Calculated properties

formula; functional; remark; E_ads at the step foot (vs. free atom, negative = bound) [eV]
a single Cu adatom at an A step (with a square microfacet), with Ta in every second site of its edge, of Cu(111); r2SCAN+rVV10; "this method missed its lab check on metal adatoms; the added element's arrangement is assumed"; -4.095